First-principles data

Within RPBE, CoFe (Cmmm) is found to have an average DOS within approximately ±0.2 eV of the Fermi level of 0.790 states/eV per atom, an average Fermi velocity of 3.895 10⁵ m/s, a spin polarization near EF of -63.19 % and a maximum local spin moment of 2.628 μB. Experimentally, CoFe (Pm-3m) has an ordered moment of 2.9 μB (for Fe).